compound & symmetry & functional & calculated widest gap in the density of states around EF [eV] & calculated HOMO-LUMO energy gap ΔEHL [eV] \\
\hline
Ta₃NaK₂O₉ & P3̄m1, No. 164 & DFT-HSE06 & 3.632 & 3.632 \\